Simulation summary

According to r²SCAN+rVV10, a surface Ti atom (bonded to 5 O, and to C of the adsorbate; 0.4 Å below the adsorbate-free surface's top heavy atom; one of 2 alike) beside the adsorbed product of the step AlMe2* → AlMe* + Me* (earlier: AlMe3 monomer dissociates at its bond to Me) on clean anatase TiO2(101) (coverage 0.86 per nm²) (remark: the product may have lower forms) has a shortest bond length Ti-O of 1.82 Å, a longest bond length Ti-O of 2.26 Å and a bond length Ti-C (to the adsorbate) of 2.07 Å.